r2SCAN + dilute-defect thermodynamics run on HfAl (Cmcm), 0.2 at.% Hf-rich (remark: this method missed its lab check on diffusion in compounds; a lower path may exist) finished: Ea = E_f + Em for diffusion along [100] mediated by Al antisite-vacancy pairs at 300 °C, effective value = 7.94 eV, effective diffusion activation energy parallel to a at 300 °C, divacancy mechanism, including formation and migration terms = 5.54 eV
optB88-vdW//rev-vdW-DF2 run on MoO(C6H6)* → MoO* + C6H6* on Mo(110) (remark: this method puts whole depositions too far uphill) finished: energy of reaction with all species adsorbed separately = 0.24 eV
r2SCAN+rVV10 run on hydroxylated low-quartz SiO2(0001) with 9.7 geminal Si-OH per nm², etch step (*O)SiF3 + CF2(g) → SiF3-CF2-*O (CF2 inserting into the Si-O back bond; once the site has reacted with 1 HF), cell area 1.44 nm² finished: d(Si–C) of the new bond in the product = 1.91 Å, d(O–C) of the new bond in the product = 1.33 Å
r2SCAN run on diamond-cubic Ge (Fd-3m), vacancy of Ge, at the measured lattice, charge 0 (remark: the ground state's spin is unsure) finished: Ge Bader charge (one atom, 2.0 Å from the defect center) = 0.03 e, Ge Bader charge (mean of 3 atoms, 2.1 Å from defect centre) = 0.05 e, Ge Bader charge (mean of 12 atoms, 3.9 Å from defect centre) = -0.01 e, Ge Bader charge (one atom, 4.7 Å from the defect center) = -0.01 e
harmonic transition-state theory on RPBE//rev-vdW-DF2 run on C2H6* → 2 CH3* on Al-terminated Al3Ti(110) finished: base-10 logarithm of the forward reaction rate constant in s⁻¹ at 200 °C = -17.9, base-10 logarithm of the forward reaction rate constant in s⁻¹ at 300 °C = -12.7, base-10 logarithm of the forward reaction rate constant in s⁻¹ at 400 °C = -9.1, log10 of the backward rate constant in site⁻¹ s⁻¹ at 300 °C and unit coverages = -8.6, reactive sticking coefficient at 300 °C (log10) = -27.3
LAK on r2SCAN geometries run on non-crystalline InGaZnO4 formed by cooling at 3 kelvin per picosecond, O atom (bonded to 2 In and 1 Ga at 1.82 to 2.21 Å), defect-free, melt-quenched sample 2 (remark: such values missed their lab check; a learned potential made the glass) finished: electric quadrupole coupling constant C_Q of the O-17 nucleus = 4.35 MHz
r2SCAN ΔSCF on r2SCAN+rVV10 geometries run on Si0.5Ge0.5(100)-(2×1):H with one H per dimer atom, Al atom (in C4H10Al; bonded to 2 C, and to Ge of the surface) of reacted AlEt3 (split into C4H10Al (on Ge) and C2H5 (on Si)), surface coverage 0.82 nm⁻² (remark: its lab check passed, but had no case like this; one random arrangement of the alloy; its calibration, in a metal, may not carry over; other products may be lower) finished: aluminum 2p3/2 ionisation energy referred to the adsorbate-free surface's vacuum level after calibration against a single measured line = 77.92 eV
RPBE//r2SCAN+rVV10 run on clean (001) surface of C54-TiSi2, inhibitor layer of ethanol (bound by EtOH → C2H5O* + H*), supercell area of 1.57 nm² (remark: r2SCAN+rVV10 missed its lab check on layers' densities and losses; the slab has a lower form) finished: ΔE per molecule added, θ = 0 → 0.6 nm⁻² = -1.34 eV, ΔE per molecule added, θ = 0.6 → 1.3 nm⁻² = -1.29 eV, ΔE per molecule added, θ = 1.3 → 1.9 nm⁻² = -0.96 eV, ΔE per molecule added, θ = 1.9 → 2.6 nm⁻² = -0.92 eV, ΔE per molecule added, θ = 2.6 → 3.2 nm⁻² = -0.89 eV, ΔE per molecule added, θ = 3.2 → 3.8 nm⁻² = -1.00 eV
rev-vdW-DF2//r2SCAN+rVV10 run on fluorinated wurtzite ZnO(10-10), with 11.9 F per nm², reaction Zn* + F* + H2(g) → ZnH* + HF(g) at a top Zn atom (originally bonded to 4 F and 1 O), 1.34 nm² cell (remark: not checked against measurements; a state may be metastable; the surface is metastable, as it has a lower form) finished: ligand uptake energy (negative = exothermic) = 0.92 eV
PBEsol run on Al_5 cluster on graphene, unreacted on the surface (remark: the same calculation in r2SCAN+rVV10 missed its lab check; a larger cell may hold a lower, longer shape) finished: energy of the heaped or upright form less the flat-lying form = -0.30 eV
LAK on r2SCAN geometries run on amorphous indium gallium zinc oxide with an atomic ratio of In:Ga:Zn = 1:2:1, Zn atom (neighbours O at 1.94, 2.01 and 2.04 Å; H at 1.67 Å; nearest metal Ga at 2.85 Å; 1.67 Å from the defect) at interstitial H (charge -1; as H on metal; nearest metals Zn at 1.7 Å, Ga at 1.9 Å, Ga at 2.5 Å, Ga at 2.8 Å and Zn at 3.1 Å) (remark: such values missed their lab check; a learned potential made the glass; usually not the lowest form at this charge; includes a lasting rearrangement of the glass) finished: zinc-67 quadrupolar coupling C_Q = 22.3 MHz, ηQ = 0.50
PBE0-D3(BJ)//ωB97X-D3(BJ) run on the gas-phase dissociative electron attachment e⁻ + ZrMeF3 → ZrMeF2 + F⁻ (remark: not checked against measurements) finished: thermochemical onset at 0 K = 3.49 eV
PBE0-D3(BJ)//ωB97X-D3(BJ) run on dissociation of MoF3Cl into MoF2Cl and F in the gas phase (remark: not checked against measurements) finished: dissociation energy at 0 K = 4.50 eV
HSE06 run on β-Si3N4 (P63/m), interstitial Pt, net spin 1 μB at charge -1 and 0 μB at charge -2 (remark: one charge is never the lowest (negative U)) finished: ΔQ (-1/-2) = 1.44 amu^½ Å, largest atomic displacement between the -1 and -2 charge states = 0.11 Å
transition-state theory on r2SCAN+rVV10 run on amorphous HfO2 film surface with an areal OH density of 6.7/nm², reaction O-H* + Si(nPr)(OMe)3 → O-Si(nPr)(OMe)2* + MeOH (Si(nPr)(OMe)3 = trimethoxy(propyl)silane), surface cell area 1.19 nm², p = 10 Pa (remark: this method missed its lab check on sticking probabilities; one patch of a glass that a learned potential made) finished: Arrhenius Ea of the reaction from the adsorbed state at 250 °C = 0.60 eV, log10 of the pre-exponential factor for the reaction from the adsorbed state in s⁻¹ at 250 °C = 10.9, decadic logarithm of the rate coefficient in s⁻¹ for reaction out of the adsorbed state at 250 °C = 5.1, log10 of the probability of reaction per gas-surface collision at 250 °C = -1.9
r2SCAN+rVV10 run on otherwise H-covered 4H-SiC(0001), reaction NH2* → NH* + H* (decomposition of an adsorbed fragment; the group's H moves to a surface Si atom that is two bonds from its site) at two neighbouring top atoms (Si-NH2 and bare Si), 0.98 nm² cell (remark: not checked against measurements) finished: E_rxn = 1.04 eV